Simulation summary

2H-AlN, yttrium–yttrium defect pair (Y_Al–Y_Al), charge -1, spin 1/2, about Cs symmetry, nucleus: Al with 4 N at 1.82 to 1.91 Å, 3.13 Å from the atom with the most spin, mean of 2 alike / HSE (remark: the isotropic part lacks core polarization) / principal ²⁷Al hyperfine coupling of smallest magnitude: 20.8 MHz / intermediate-magnitude principal component of A(²⁷Al): 21.2 MHz / principal ²⁷Al hyperfine coupling of largest magnitude: 23.7 MHz
corundum (Al2O3), niobium replacing aluminum (Nb_Al), charge -1, spin 3/2, about C3 symmetry, nucleus: Al with 6 O at 1.79 to 2.01 Å, 3.24 Å from the atom with the most spin, mean of 3 alike / HSE (remark: the isotropic part lacks core polarization) / principal ²⁷Al hyperfine coupling of smallest magnitude: 3.78 MHz / intermediate-magnitude principal component of A(²⁷Al): 4.27 MHz / principal ²⁷Al hyperfine coupling of largest magnitude: 5.53 MHz